Computed values

crystal; space group; method; result
tetragonal Al3Rh2Ni; P4/mmm; r²SCAN; "occupation n_3d per Ni atom 8.9; mean energy of the filled nickel 3d states measured from the Fermi level -2.47 eV; occupation n_4d per Rh atom 8.5; mean energy of the filled rhodium 4d states measured from the Fermi level -3.51 eV; occupation n_3p per Al atom 2.2; mean energy of the filled aluminum 3p states measured from the Fermi level -4.71 eV"
tetragonal ordered Mg0.2Cd0.8O; I4/mmm; r²SCAN; "occupation n_4d per Cd atom 9.9; occupied Cd 4d band center relative to the valence band maximum -6.97 eV; occupation n_2p per O atom 5.3; occupied O 2p band center relative to the valence band maximum -2.36 eV"
triclinic C3H3KN10O2; P-1; r2SCAN+rVV10; "occupation n_2p per N atom 3.1; occupied N 2p band center relative to the valence band maximum -5.04 eV; occupation n_1s per H atom 0.4; occupied H 1s band center relative to the valence band maximum -7.51 eV"
rhombohedral Al3RuZr2; R-3m; r²SCAN; "occupation n_4d per Zr atom 3.0; mean energy of the filled zirconium 4d states measured from the Fermi level -1.72 eV; occupation n_4d per Ru atom 7.5; mean energy of the filled ruthenium 4d states measured from the Fermi level -2.31 eV; occupation n_3p per Al atom 2.3; mean energy of the filled aluminum 3p states measured from the Fermi level -3.20 eV"
monoclinic BiCaO3; C2/c; r²SCAN; "occupation n_6s per Bi atom 1.4; occupied Bi 6s band center relative to the valence band maximum -8.73 eV; occupation n_6p per Bi atom 1.2; occupied Bi 6p band center relative to the valence band maximum -4.25 eV; occupation n_2p per O atom 5.1; occupied O 2p band center relative to the valence band maximum -2.51 eV"
orthorhombic IrMn3V4; Pmmm; r²SCAN; "occupation n_3d per V atom 3.9; mean energy of the filled vanadium 3d states measured from the Fermi level -2.11 eV; occupation n_3d per Mn atom 5.8; mean energy of the filled manganese 3d states measured from the Fermi level -2.65 eV; occupation n_5d per Ir atom 7.9; mean energy of the filled iridium 5d states measured from the Fermi level -4.12 eV"
Sr2Ru3O8; C2/m; r²SCAN; "occupation n_4d per Ru atom 5.9; occupied Ru 4d band center relative to the valence band maximum -3.53 eV; occupation n_2p per O atom 5.0; occupied O 2p band center relative to the valence band maximum -4.32 eV"
monoclinic TbLaNBr3; C2/m; r2SCAN+rVV10; "occupation n_5d per La atom 1.5; occupied La 5d band center relative to the valence band maximum -2.31 eV; occupation n_4f per La atom 0.2; occupied La 4f band center relative to the valence band maximum -1.30 eV; occupation n_5d per Tb atom 1.6; occupied Tb 5d band center relative to the valence band maximum -2.31 eV"
monoclinic SnSc4O; C2/c; r²SCAN; "occupation n_2p per O atom 4.9; mean energy of the filled oxygen 2p states measured from the Fermi level -6.44 eV"
Ti4GaSiN2; P-6m2; r²SCAN; "occupation n_3p per Si atom 2.9; mean energy of the filled silicon 3p states measured from the Fermi level -3.82 eV; occupation n_2p per N atom 4.1; mean energy of the filled nitrogen 2p states measured from the Fermi level -5.67 eV"
Sr4BiO(PO4)3; P21/m; r²SCAN; "occupation n_6s per Bi atom 1.9; occupied Bi 6s band center relative to the valence band maximum -7.86 eV; occupation n_6p per Bi atom 1.3; occupied Bi 6p band center relative to the valence band maximum -3.33 eV; occupation n_3p per P atom 1.0; occupied P 3p band center relative to the valence band maximum -5.24 eV"
monoclinic Ga2SrGeO6; C2/c; r²SCAN; "occupation n_4s per Ga atom 0.5; occupied Ga 4s band center relative to the valence band maximum -5.52 eV; occupation n_4p per Ga atom 0.8; occupied Ga 4p band center relative to the valence band maximum -3.12 eV; occupation n_4s per Ge atom 0.5; occupied Ge 4s band center relative to the valence band maximum -7.39 eV"
tetragonal AlZnTiSc; I-4m2; r²SCAN; "occupation n_3d per Sc atom 2.1; mean energy of the filled scandium 3d states measured from the Fermi level -1.78 eV; occupation n_3d per Ti atom 3.0; mean energy of the filled titanium 3d states measured from the Fermi level -1.37 eV; occupation n_3d per Zn atom 9.9; mean energy of the filled zinc 3d states measured from the Fermi level -7.28 eV"
cubic Al12Ga17; I-43m; r²SCAN; "occupation n_4s per Ga atom 1.2; mean energy of the filled gallium 4s states measured from the Fermi level -5.31 eV; occupation n_4p per Ga atom 1.9; mean energy of the filled gallium 4p states measured from the Fermi level -4.27 eV; occupation n_3p per Al atom 2.0; mean energy of the filled aluminum 3p states measured from the Fermi level -4.60 eV"
hexagonal InZn3Zr5; P6_3/mcm; r²SCAN; "occupation n_5p per In atom 2.6; mean energy of the filled indium 5p states measured from the Fermi level -3.07 eV"
tetragonal Ru4CaP3; P4/mmm; r²SCAN; "occupation n_4d per Ru atom 7.4; mean energy of the filled ruthenium 4d states measured from the Fermi level -2.60 eV; occupation n_3p per P atom 3.4; mean energy of the filled phosphorus 3p states measured from the Fermi level -4.96 eV"